First-principles data

## chalcopyrite CdSnP<sub>2</sub>, Sn 3d5/2 XPS peak
HSE06 results
core-electron binding energy (CEBE) measured from the VB top: 482.68 eV

## tetragonal Ba<sub>4</sub>Sn<sub>3</sub>O<sub>10</sub> (space group I4/mmm), O 1s XPS peak
HSE06 results
core-electron binding energy (CEBE) measured from the VB top: 526.26 eV

## tetragonal Bi<sub>2</sub>CuO<sub>4</sub> (space group P4/ncc), O 1s XPS peak, reference: IrO2, in space group 136
r2SCAN results
core-electron binding energy (CEBE) measured from the VB top: 528.83 eV
BE shift: -1.17 eV
initial-state shift: -1.87 eV
BE shift due to core-hole screening: 0.70 eV

## Mg3NiO4 (space group Pm-3m), Ni 2p core level, reference: NiAl, in space group 221
r2SCAN results
core-electron binding energy (CEBE) measured from the VB top: 853.11 eV
BE shift: 0.31 eV
initial-state shift: -1.09 eV
BE shift due to core-hole screening: 1.41 eV